When thermal (plasma-free) ALD of Mo on Mo(110), Mo(CO)6 + N2O chemistry (doses: 10 Pa for 2 s then 100 Pa for 10 s, with 5 s purges) is calculated with a mean-field microkinetic model on rev-vdW-DF2 (worse than guessing on published processes) (remark: this model missed its lab check; the model has no sink for the precursor's carbon, so any that stays limits growth; saturation is unsure, as dense layers rebuild the surface; unlimited, CVD-like growth from an endless supply of gas, with solid MoC favoured), the net number of Mo atoms deposited per unit area per cycle at 300 °C is 24000 atoms/nm².